Computed values

| compound | symmetry | case | measured | method | computed band gap Eg [eV] |
|---|---|---|---|---|---|
| ZnIn2GeN4 | I-42m | - | - | GLLB-SC | 1.16 |
| Ga3AsSb2 | Pmm2, No. 25 | - | - | GGA-PBEsol | 0.00 |
| full-Heusler Co2FeAl | - | -3.6% [001] uniaxial strain | - | LDA | 0.00 |
| CuGa2AsSeS | C222_1, No. 20 | - | - | HISS | 1.56 |
| In2NP | Pmc2_1, No. 26 | - | - | HISS | 0.65 |
| GaBNP | Pmc2_1, No. 26 | - | - | HSE12 | 1.61 |
| AlSi2HS | P3m1 | - | - | HSE | 1.86 |
| Y2Sc2Sn2N | I4/mmm | - | - | LDA | 0.00 |
| Sr2SeH2 | I4/mmm, No. 139 | shear strain of +4.5% between the [110] and [001] directions | - | HSE | 3.13 |
| ordered Mg0.5Zn0.5O | Pmmn, No. 59 | - | Mg0.5Zn0.5O (alloy): band gap 4.5 eV (film, metastable solid solution) | mBJ | 4.25 |
| MoPt2 | Fd-3m, No. 227 | - | - | r²SCAN-L | 0.00 |
| BaAg2NbS4 | I222 | - | - | HSE | 0.00 |